Computed values

With r²SCAN, we obtain for a neutral Sn vacancy in AgCuHgSnTe4 (space group I-4) (32-atom cell) an average outward breathing displacement of the defect's nearest neighbours of -0.308 Å and a largest atomic shift in the host crystal of 0.415 Å.
Calculations on a neutral zirconium antisite on the vanadium site (Zr<sub>V</sub>) (next to 8 Si, 2 Ti and 2 V) in V<sub>2</sub>Ti<sub>3</sub>ZrSi<sub>6</sub> (space group Pm) (24-atom cell) with r²SCAN yield an average outward breathing displacement of the defect's nearest neighbours of 0.072 Å and a largest atomic shift in the host crystal of 0.184 Å.
With r²SCAN, we obtain for a neutral sulfur antisite on the germanium site (S<sub>Ge</sub>) in Sc<sub>6</sub>Ge<sub>2</sub>PS<sub>3</sub> (space group C2/m) (36-atom cell) an average outward breathing displacement of the defect's nearest neighbours of 0.005 Å and a largest atomic shift in the host crystal of 0.037 Å.
Calculations on a neutral vacant tin site (Va<sub>Sn</sub>) in SnCd<sub>2</sub>Br<sub>6</sub> (space group C2/m) (36-atom cell) with r²SCAN+D3(BJ) yield an average outward breathing displacement of the defect's nearest neighbours of -0.074 Å and a largest atomic shift in the host crystal of 0.410 Å.
Calculations on a neutral vacant calcium site (Va<sub>Ca</sub>) in Rh<sub>2</sub>CaGeP (space group I4mm) (25-atom cell) with r²SCAN yield an average outward breathing displacement of the defect's nearest neighbours of -0.003 Å and a largest atomic shift in the host crystal of 0.057 Å.
Calculations on a neutral vacant mercury site (Va<sub>Hg</sub>) (next to 1 S and 3 Se) in Hg<sub>3</sub>Cd<sub>4</sub>S<sub>6</sub>Se (space group R3m) (42-atom cell) with r²SCAN yield an average outward breathing displacement of the defect's nearest neighbours of -0.275 Å and a largest atomic shift in the host crystal of 0.302 Å.
Calculations on a neutral vacant zinc site (Va<sub>Zn</sub>) in ZnLa<sub>2</sub>Ca (space group P4/mmm) (32-atom cell) with r²SCAN yield an average outward breathing displacement of the defect's nearest neighbours of -0.065 Å and a largest atomic shift in the host crystal of 0.070 Å.
With r²SCAN, we obtain for a neutral vacant gallium site (Va<sub>Ga</sub>) (site 1 of 5) in Ga<sub>5</sub>InP<sub>4</sub>As<sub>2</sub> (space group Pm) (24-atom cell) an average outward breathing displacement of the defect's nearest neighbours of -0.073 Å and a largest atomic shift in the host crystal of 0.240 Å.
Calculations on a neutral P-on-N antisite (next to 2 Al and 2 In) in In5Al2N2P5 (space group Imm2) (28-atom cell) with r²SCAN yield an average outward breathing displacement of the defect's nearest neighbours of 0.296 Å and a largest atomic shift in the host crystal of 0.355 Å.
With r²SCAN+D3(BJ), we obtain for a neutral sulfur antisite on the tellurium site (S<sub>Te</sub>) (site 1 of 3) in In<sub>8</sub>Te<sub>3</sub>Se<sub>4</sub>S (space group Pm) (32-atom cell) an average outward breathing displacement of the defect's nearest neighbours of -0.084 Å and a largest atomic shift in the host crystal of 0.129 Å.
Calculations on a neutral vacant niobium site (Va<sub>Nb</sub>) in MoNbN (space group P4/nmm) (24-atom cell) with r²SCAN yield an average outward breathing displacement of the defect's nearest neighbours of 0.079 Å and a largest atomic shift in the host crystal of 0.088 Å.
Calculations on a neutral vacant phosphorus site (Va<sub>P</sub>) (site 1 of 4) in Al<sub>4</sub>GaP<sub>4</sub>Sb (space group Cm) (30-atom cell) with r²SCAN yield an average outward breathing displacement of the defect's nearest neighbours of -0.256 Å and a largest atomic shift in the host crystal of 0.585 Å.
Calculations on a neutral vacant silicon site (Va<sub>Si</sub>) (site 1 of 3) in ordered Si<sub>0.5</sub>Ge<sub>0.5</sub> (space group P6<sub>3</sub>mc) (36-atom cell) with r²SCAN yield an average outward breathing displacement of the defect's nearest neighbours of -0.572 Å and a largest atomic shift in the host crystal of 2.249 Å.
Calculations on a neutral aluminum antisite on the indium site (Al<sub>In</sub>) (site 2 of 3) in Al<sub>5</sub>In<sub>3</sub>N<sub>6</sub>P<sub>2</sub> (space group P3m1) (64-atom cell) with r²SCAN yield an average outward breathing displacement of the defect's nearest neighbours of -0.211 Å and a largest atomic shift in the host crystal of 0.245 Å.
Calculations on a neutral vacant rhodium site (Va<sub>Rh</sub>) (site 2 of 3) in Rh<sub>4</sub>YLa<sub>2</sub>Sb<sub>3</sub> (space group P-4m2) (30-atom cell) with r²SCAN yield an average outward breathing displacement of the defect's nearest neighbours of -0.169 Å and a largest atomic shift in the host crystal of 0.174 Å.
With r²SCAN, we obtain for a neutral iridium antisite on the rhodium site (Ir<sub>Rh</sub>) in RhIr<sub>3</sub> (space group P4/mmm) (32-atom cell) an average outward breathing displacement of the defect's nearest neighbours of -0.004 Å and a largest atomic shift in the host crystal of 0.007 Å.
With r²SCAN, we obtain for a neutral vacant titanium site (Va<sub>Ti</sub>) (site 2 of 4) in In<sub>2</sub>ZnTi<sub>9</sub> (space group P4/mmm) (24-atom cell) an average outward breathing displacement of the defect's nearest neighbours of -0.011 Å and a largest atomic shift in the host crystal of 0.083 Å.
Calculations on a neutral vacant gold site (Va<sub>Au</sub>) in Zn<sub>3</sub>AuCa (space group C2/c) (30-atom cell) with r²SCAN yield an average outward breathing displacement of the defect's nearest neighbours of -0.130 Å and a largest atomic shift in the host crystal of 0.271 Å.
With r²SCAN+D3(BJ), we obtain for a neutral C vacancy (next to 2 C) in C3Se2Cl4 (space group P21/m) (36-atom cell) an average outward breathing displacement of the defect's nearest neighbours of -0.210 Å and a largest atomic shift in the host crystal of 1.221 Å.
With r²SCAN, we obtain for a neutral vacant nickel site (Va<sub>Ni</sub>) in Ni<sub>3</sub>Ta (space group Pm-3n) (32-atom cell) an average outward breathing displacement of the defect's nearest neighbours of -0.018 Å and a largest atomic shift in the host crystal of 0.124 Å.
Calculations on a neutral Te-on-Tl antisite in TlAsTe2 (space group R3m) (28-atom cell) with r²SCAN yield an average outward breathing displacement of the defect's nearest neighbours of -0.026 Å and a largest atomic shift in the host crystal of 0.274 Å.
Calculations on a neutral palladium antisite on the tin site (Pd<sub>Sn</sub>) in Sn<sub>2</sub>Pd<sub>9</sub>Fe (space group P4/mmm) (24-atom cell) with r²SCAN yield an average outward breathing displacement of the defect's nearest neighbours of -0.004 Å and a largest atomic shift in the host crystal of 0.042 Å.
With GGA-PBEsol, we obtain for a neutral La vacancy (site 2 of 3) in La5Si2Te (space group Fmmm) (32-atom cell) an average outward breathing displacement of the defect's nearest neighbours of 0.192 Å and a largest atomic shift in the host crystal of 0.652 Å.
With r²SCAN, we obtain for a neutral zirconium antisite on the titanium site (Zr<sub>Ti</sub>) (site 2 of 2) in ordered Zr<sub>0.5</sub>Ti<sub>0.5</sub>N (space group P-3m1) (48-atom cell) an average outward breathing displacement of the defect's nearest neighbours of 0.061 Å and a largest atomic shift in the host crystal of 0.062 Å.
Calculations on a neutral vacant yttrium site (Va<sub>Y</sub>) in YLaPS (space group R3m) (52-atom cell) with r²SCAN yield an average outward breathing displacement of the defect's nearest neighbours of 0.104 Å and a largest atomic shift in the host crystal of 0.124 Å.
Calculations on a neutral vacant bismuth site (Va<sub>Bi</sub>) in Bi<sub>2</sub>Lu<sub>2</sub>Cs<sub>2</sub>S (space group I4/mmm) (35-atom cell) with r²SCAN yield an average outward breathing displacement of the defect's nearest neighbours of 0.244 Å and a largest atomic shift in the host crystal of 0.285 Å.
Calculations on a neutral Cd vacancy (site 1 of 4) in Cd7S5Se2 (space group I-4m2) (28-atom cell) with r²SCAN yield an average outward breathing displacement of the defect's nearest neighbours of -0.055 Å and a largest atomic shift in the host crystal of 0.134 Å.
Calculations on a neutral Sn vacancy (next to 3 Se) in Sn3Ge5Se5Te3 (space group Pm) (32-atom cell) with rVV10 yield an average outward breathing displacement of the defect's nearest neighbours of -0.090 Å and a largest atomic shift in the host crystal of 0.294 Å.
Calculations on a neutral nitrogen antisite on the silicon site (N<sub>Si</sub>) in AuTi<sub>4</sub>SiN<sub>2</sub> (space group P-6m2) (32-atom cell) with r²SCAN yield an average outward breathing displacement of the defect's nearest neighbours of -0.026 Å and a largest atomic shift in the host crystal of 0.102 Å.
Calculations on a neutral vacant phosphorus site (Va<sub>P</sub>) in Cu<sub>3</sub>Na<sub>2</sub>KP<sub>2</sub> (space group R-3m) (32-atom cell) with r²SCAN yield an average outward breathing displacement of the defect's nearest neighbours of 0.024 Å and a largest atomic shift in the host crystal of 0.274 Å.
With GGA-PBEsol, we obtain for a neutral zinc antisite on the iron site (Zn<sub>Fe</sub>) (14-fold site) in ZnFe<sub>8</sub> (space group I4/mmm) (27-atom cell) an average outward breathing displacement of the defect's nearest neighbours of 0.011 Å and a largest atomic shift in the host crystal of 0.049 Å.
Calculations on a neutral vacant zinc site (Va<sub>Zn</sub>) (next to 4 Se) in Zn<sub>2</sub>BeSe<sub>2</sub>Te (space group P3m1) (24-atom cell) with r²SCAN yield an average outward breathing displacement of the defect's nearest neighbours of -0.072 Å and a largest atomic shift in the host crystal of 0.116 Å.